Task: estimate the mBEEF result for Nb$_2$WS$_4$Se$_2$ (space group No. 156).
Answer: density of states N(E) averaged over approximately E$_F$ ± 0.2 eV 0.668 states/eV per atom

Task: estimate the HSE06 result for NiTiLa$_2$O$_6$ (space group No. 148).
Answer: magnetic moment per atom 0.20 μB/atom

Q: What does GGA-PBEsol give for ScLaSi (space group No. 139)?
A: The enthalpy of formation is -0.64 eV per atom.

Q: What does optPBE-vdW give for C$_8$H$_4$N$_2$Se$_2$ (space group No. 14) (remark: doubtful: it includes the strain energy of another functional's geometry)?
A: The enthalpy of formation is 0.11 eV per atom.